First-principles data

Task: estimate the rev-vdW-DF2 result for SiH3F* on Si-terminated C54-TiSi2(111) (remark: some starts fell apart, so it may be short-lived).
Answer: nearest-neighbor distance from adsorbate Si to surface Si 2.80 angstrom, shortest Si–Ti bond length between adsorbate and surface 2.80 angstrom, shortest H–Ti bond length between adsorbate and surface 1.84 angstrom, F–Si bond distance in the adsorbate 1.63 angstrom and longest intra-adsorbate Si-H bond length 1.68 angstrom

Task: estimate the r²SCAN + Landauer transport result for the θ-CuAl2 (-4 -3 5)/(-1 0 1) 37° asymmetric GB (remark: this method missed its lab check on pure metals' clean boundaries; a lower structure may exist; a form of nearly equal energy has another resistance).
Answer: specific resistance (resistance × area) 0.637 fΩ m², mean reflection coefficient for electrons arriving from the (-4 -3 5) grain 38.2 %, mean reflection coefficient for electrons arriving from the (-1 0 1) grain 38.5 % and Landauer conductance per unit cross-sectional area 0.6031 ×10¹⁵ S/m²